Computed values

phonons alone in r²SCAN, at 300 K run on trigonal Rh3Mg2Dy (P-3m1, #164) finished: r2SCAN electron mean free path at room temperature = 18.6 nm